We ran HSE06 on the Y$_\text{Zr}$ defect in monoclinic zirconium oxide (charge 0, spin 1/2, about C1 symmetry, nucleus: Zr with 7 O at 2.05 to 2.25 Å, 2.17 Å from the atom with the most spin) (remark: a lower, rearranged state exists) and found that its quadrupole coupling eQVzz/h of ⁹¹Zr is 17.5 MHz, its field-gradient asymmetry η is 0.57, its net spin on the atom (in its Voronoi cell) is -0.015 electrons, its net s spin on the atom (in its PAW sphere) is -0.003 electrons, its net p spin on the atom (in its PAW sphere) is -0.001 electrons and its net d spin on the atom (in its PAW sphere) is -0.011 electrons.
We ran HSE06 on Al$_\text{Hf}$–H$_\text{i}$ in ordered Hf$_{0.5}$Zr$_{0.5}$O$_{2}$ (Pc) (polar orthorhombic phase, Hf and Zr in alternate (001) planes, charge -1, spin 1/2, about C1 symmetry, nucleus: Zr with 7 O at 2.07 to 2.25 Å, 3.54 Å from the atom with the most spin) (remark: not checked against measurements; this charge is never the stable one) and found that its quadrupole coupling eQVzz/h of ⁹¹Zr is -25.5 MHz and its field-gradient asymmetry η is 0.34.